Calculated properties

the study of doping limits (r2SCAN+rVV10, against HSE06's band edges) gives Hf2GeSeS4 (P3m1) an EC − EF at the n-type doping limit of -0.42 eV.

the study of doping limits (r2SCAN+rVV10, against HSE06's band edges) gives BSe (boron monoselenide) (R3m) an EC − EF at the n-type doping limit of -0.25 eV and a higher of the two doping limits, each measured into the gap from its band edge of -0.25 eV.

the study of doping limits (r2SCAN, against HSE06's band edges) gives Ag2CuAsO4 (P1) an EC − EF at the n-type doping limit of 0.07 eV and a p-type Fermi level limit above Ev of -0.24 eV.

the study of doping limits (r2SCAN, against HSE06's band edges) gives Li3PSe4 (lithium tetraselenophosphate) (Pmn2_1) an EC − EF at the n-type doping limit of 1.01 eV.

the study of doping limits (r2SCAN, against HSE06's band edges) predicts that Ti7Sn3O20 (Cmmm) has an EC − EF at the n-type doping limit of -0.02 eV and a p-type Fermi level limit above Ev of 1.33 eV.

the study of doping limits (r2SCAN+rVV10, against HSE06's band edges) predicts that Mg2SnSiAs4 (I-4) has an EC − EF at the n-type doping limit of 0.28 eV and a p-type Fermi level limit above Ev of 0.46 eV.

the study of doping limits (r2SCAN, against HSE06's band edges) gives Ge5Si11 (P1) an EC − EF at the n-type doping limit of -0.91 eV, a p-type Fermi level limit above Ev of -1.51 eV and a lower of the two doping limits, each measured into the gap from its band edge of -1.51 eV.

the study of doping limits (r2SCAN+rVV10, against HSE06's band edges) gives AlGeTe (R-3m) an EC − EF at the n-type doping limit of 0.29 eV and a p-type Fermi level limit above Ev of -0.58 eV.